First-principles data

Formula; Symmetry; Theory; Remark; Energy of mixing from HSbS2 and HBiS2 in the C2/m structure [meV/atom]
BiH2S4Sb; Cm; rVV10; doubtful: the cell and its end members may not have kept one structure; 8.360